Computed values

[PBE] WTa [No. 65], (100) surface, 11.2 Å thin film (remark: doubtful: it includes the strain energy of another functional's geometry): specific surface energy = 3.5 J m-2
[MACE-MPA-0 (machine-learned potential)] Pb₃SSe₂ [No. 71], (100) surface, 8.5 Å thin film: specific surface energy = 0.2 J m-2
[PBE] beta-molybdenum digermanide [No. 139], (001) surface, 8.2 Å thin film (remark: doubtful: it includes the strain energy of another functional's geometry): specific surface energy = 1.3 J m-2
[CHGNet 0.3.0 (machine-learned potential)] NiAs-type chromium monoantimonide [No. 194], (10-10) surface, 10.4 Å thin film: specific surface energy = 0.6 J m-2
[LDA] YScAlN3 [P3m1], (11-20) surface, 9.6 Å film (remark: doubtful: it includes the strain energy of another functional's geometry): specific surface energy = 2.2 J m-2
[PBEsol] SnGeO₄ [No. 65], (100) surface, 9.7 Å thin film: specific surface energy = 1.2 J m-2
[r2SCAN+rVV10] Nb3Te4 [P63/m], (0001) surface, 5.4 Å film (remark: doubtful: it includes the strain energy of another functional's geometry): specific surface energy = 0.9 J m-2
[PET-OMat-S (machine-learned potential)] GaIn [No. 221], (110) surface, 10.0 Å thin film: specific surface energy = 0.3 J m-2
[LAK] 6R-CaGe2 [R-3m], (11-20) surface, 6.0 Å film (remark: doubtful: it includes the strain energy of another functional's geometry): specific surface energy = 0.7 J m-2
[PBE+D3(BJ)] Ga4AlP4As [Imm2], (100) surface, 5.8 Å film (remark: doubtful: it includes the strain energy of another functional's geometry): specific surface energy = 1.1 J m-2
[PBEsol] scheelite-type strontium molybdate(VI) [No. 88], (001) surface, 12.2 Å thin film (remark: doubtful: it includes the strain energy of another functional's geometry): specific surface energy = 0.5 J m-2
[r2SCAN] beta-nickel sulphide, (11-20) surface, 14.1 Å thin film (remark: doubtful: it includes the strain energy of another functional's geometry): specific surface energy = 0.7 J m-2